crystal  space group  case  functional  remark  result
GeP  P-3m1  2D sheet, 2-layer-thick film  rev-vdW-DF2  -  hole mass (harmonic mean over directions) 1.146 m_e
Sc3SiN  -  (100) film, about 9 Å thick (on the ordered crystal's own axes), with In for the outermost Sc  HSE06  -  density of states within about 0.2 eV of the Fermi level 0.378 states/eV per atom
orthorhombic Ba2SiO4  -  germanium atom occupying a silicon lattice site (Ge_Si), site fraction 1/4  HSE06  -  lattice constant a 7.517 Å; lattice constant b 5.844 Å; lattice constant c 10.37 Å; mean distance from the doped site to its 4 nearest neighbours 1.750 Å; change in volume per atom 1.584 %
Cu4As  I4/m  -  PBEsol  -  formation energy 0.03 eV per atom
iridium platinum antimonide (IrPt3Sb8)  R-3  -  r²SCAN+SOC  -  formation energy -0.47 eV per atom
tin germanide (SnGe13)  Imm2  neutral tin-on-germanium antisite (Sn_Ge) (site 6 of 7), 28-atom simulation cell, Ge-rich chemical potentials  SCAN  doubtful: it includes the strain energy of another functional's geometry  formation energy 0.01 eV
MgAs3P  Pc  -  PBEsol  -  shear modulus (Hill average) 28.10 GPa; Young's modulus (Hill average) 71.23 GPa; highest zone-centre vibration of the computed cell 373.4 cm⁻¹; energy of mixing from MgP4 and MgAs4 in the P21/c structure 21.77 meV/atom; Poisson's ratio (Hill average) 0.267; longitudinal speed of sound in a polycrystal 4.588 km/s
silver gold indium oxide (AgAu3In4O8)  R-3m  -  LDA  doubtful: it includes the strain energy of another functional's geometry  energy of mixing from AgInO2 and AuInO2 in the R-3m structure -6.904 meV/atom
α-NbPt3  -  -  LDA  -  density of states within about 0.2 eV of the Fermi level 0.612 states/eV per atom
Pd-In compound Pd2In  C2/m  neutral palladium-site vacancy (V_Pd) (next to 6 In and 6 Pd), 36-atom simulation cell  r2SCAN  -  density of states within about 0.4 eV of the Fermi level 0.327 states/eV per atom
Zn8Se4Te3S  R3m  -  PBEsol  -  formation energy -0.55 eV per atom
InGa5N3PAs2  Cm  -  r2SCAN  -  density 5.539 g/cm³; mean distance to the nearest neighbour 2.121 Å; lattice constant a 6.255 Å; lattice constant b 10.84 Å; lattice constant c 6.070 Å; β of the conventional cell 90.18 °